First-principles data

Compound  Case  Method  Remark  Intrinsic atomic orbital charge summed over the explicit outer waters [e]
[MoOF$_3$(OH)(H$_2$O)]- in aqueous media  octahedral structure, 2S + 1 = 2  ωB97M-V/SMD//B3LYP-D4 with 12 explicit outer waters  -  -0.15
aqueous [Ni(CHO2)(H2O)5]⁺  octahedral, triplet, ligand bound by 1 carboxyl O; ligand, in any protonation state: formate  ωB97M-V/SMD//B3LYP-D4 with 12 explicit outer waters  -  0.39
[Ru(C$_{10}$H$_{12}$N$_2$O$_8$)(H$_2$O)]- in aqueous media  octahedral, doublet, ligand bound by 2 amine N and 3 carboxyl O; ligand, in any protonation state: ethylenediaminetetraacetate  ωB97M-V/SMD//B3LYP-D4 with 12 explicit outer waters  a structure keeps a stray imaginary mode  -0.39
[InCl(OH)(H$_2$O)$_4$]⁺ in aqueous solution  octahedral, spin multiplicity 1  ωB97M-V/SMD//B3LYP-D4 with 12 explicit outer waters  -  0.37
[Ru(C$_4$H$_4$O$_5$)(H$_2$O)$_4$]⁺ in aqueous solution  octahedral, doublet, ligand bound by 1 alcohol O and 1 carboxyl O, protonated at carboxyl O; ligand, in any protonation state: L-malate  ωB97M-V/SMD//B3LYP-D4 with 12 explicit outer waters  -  0.44
aqueous [Ni(CH4N2S)(H2O)5]²⁺  octahedral, triplet, ligand bound by 1 S; ligand, in any protonation state: thiourea  ωB97M-V/SMD//B3LYP-D4 with 12 explicit outer waters  -  0.46
[SnCl(OH)$_2$]- in aqueous media  trigonal-pyramidal geometry, singlet state  ωB97M-V/SMD//B3LYP-D4 with 12 explicit outer waters  -  -0.31
aqueous [PdCl3(H2O)]⁻  square planar, singlet  ωB97M-V/SMD//B3LYP-D4 with 12 explicit outer waters  -  -0.07
[Ga(C$_3$H$_3$NS)(H$_2$O)$_5$]³⁺ in aqueous solution  octahedral, singlet, ligand bound by 1 ring N; ligand, in any protonation state: thiazole  ωB97M-V/SMD//B3LYP-D4 with 12 explicit outer waters  -  0.93
[Ni(CH$_5$N)(H$_2$O)$_5$]²⁺ complex in water  octahedral, triplet, ligand bound by 1 amine N; ligand, in any protonation state: methylamine  ωB97M-V/SMD//B3LYP-D4 with 12 explicit outer waters  -  0.43
aqueous [Zr(HPO4)(H2PO4)(OH)(H2O)5]  dodecahedral, singlet, ligand bound by 2 phosphoryl O, protonated at phosphoryl O ×3; ligand, in any protonation state: phosphate  ωB97M-V/SMD//B3LYP-D4 with 12 explicit outer waters  -  0.21
[AuI$_3$]2- in aqueous media  trigonal planar, singlet  ωB97M-V/SMD//B3LYP-D4 with 12 explicit outer waters  a species often fell apart among outer waters  -0.38